Calculated properties

| crystal | symmetry | system | theory | result |
|---|---|---|---|---|
| Ti2WAl | P4/mmm | neutral missing Al atom (VAl), 32-atom host supercell | PBEsol | density of states within about 0.4 eV of the Fermi level 0.767 states/eV per atom |
| Pd5AuAs | P4/mmm | - | r2SCAN | density of states within about 0.4 eV of the Fermi level 0.491 states/eV per atom |
| TiWPt2Al4 | Pmm2 | In on the Al site (InAl) (site 2 of 4), 1/16 substitution | r2SCAN | density of states within about 0.4 eV of the Fermi level 0.502 states/eV per atom |
| Zr5Ge3 | P63/mcm | Sn substituting for Ge, 1 in 12 | PBEsol | density of states within about 0.4 eV of the Fermi level 0.550 states/eV per atom |
| La6GeAs3S2 | P-1 | Al on the As site (AlAs) (site 2 of 2), 1/9 substitution | SG4 | density of states within about 0.4 eV of the Fermi level 0.394 states/eV per atom |
| TiFe3C | Pm-3m | neutral missing C atom (VC), 35-atom host supercell | HSE12s | density of states within about 0.4 eV of the Fermi level 0.227 states/eV per atom |
| HfV3O8 | Pmmm | - | r²SCAN+rVV10 | density of states within about 0.4 eV of the Fermi level 0.283 states/eV per atom; spin polarisation near the Fermi level 99.74 %; largest spin moment on one atom 0.988 μB |
| La2RuNi3Si4 | P-4m2 | neutral Si-on-Ni antisite (SiNi) (4-fold site), 30-atom host supercell | r²SCAN+SOC | density of states within about 0.4 eV of the Fermi level 0.485 states/eV per atom |
| YSc2RhAl3Si2 | Amm2 | neutral Al-on-Y antisite (AlY), 36-atom host supercell | HISS | density of states within about 0.4 eV of the Fermi level 0.231 states/eV per atom |
| WCoGe2Si2 | P4/mmm | - | HSE06 | density of states within about 0.4 eV of the Fermi level 0.187 states/eV per atom |
| Ca3Pd9B2Ge | P-3m1 | Ga on the B site (GaB), 1/4 substitution | r²SCAN+SOC | density of states within about 0.4 eV of the Fermi level 0.315 states/eV per atom |
| Y4Mg6Si3Ge | P1 | - | r2SCAN | density of states within about 0.4 eV of the Fermi level 0.451 states/eV per atom; energy of mixing from Y2Mg3Si2 and Y2Mg3Ge2 in the C2/m structure 1.258 meV/atom |
| Ba2IrAgN | P4/mmm | B on the N site (BN), 1/6 substitution | LDA | density of states within about 0.4 eV of the Fermi level 0.414 states/eV per atom |
| VRh3Ga2 | P4/mmm | - | PBEsol | density of states within about 0.4 eV of the Fermi level 0.571 states/eV per atom |
| Ti2AgCuAl2 | Amm2 | - | HISS | density of states within about 0.4 eV of the Fermi level 0.334 states/eV per atom; spin polarisation near the Fermi level 4.06 %; largest spin moment on one atom 1.406 μB |
| Sc6AsS5 | C2/m | - | r²SCAN+rVV10 | density of states within about 0.4 eV of the Fermi level 0.480 states/eV per atom |
| GeSiCSn | Pmm2 | N substituting for C (next to 4 Sn), 1 in 8 | HSE06 | density of states within about 0.4 eV of the Fermi level 0.127 states/eV per atom |
| LaYRh4Si4 | Cmmm | Ga substituting for Si (site 1 of 2), 1 in 12 | r2SCAN | density of states within about 0.4 eV of the Fermi level 0.448 states/eV per atom |
| Mg4PdAg2Si | C2/m | - | PBEsol | density of states within about 0.4 eV of the Fermi level 0.292 states/eV per atom |
| Ti5Te4 | I4/m | - | HSE06 | density of states within about 0.4 eV of the Fermi level 0.572 states/eV per atom |
| Cr2C | I4/mcm | - | PBEsol | density of states within about 0.4 eV of the Fermi level 0.872 states/eV per atom |
| L12 TiRh3 | - | Zr on the Ti site (ZrTi), 25% Zr-doped | PBEsol | density of states within about 0.4 eV of the Fermi level 0.904 states/eV per atom |
| Si11C | P-4m2 | neutral missing Si atom (VSi) (site 4 of 6), 48-atom host supercell | BEEF-vdW | density of states within about 0.4 eV of the Fermi level 0.123 states/eV per atom |
| Ta9As2Te16 | P1 | close pair | rVV10 | density of states within about 0.4 eV of the Fermi level 0.451 states/eV per atom |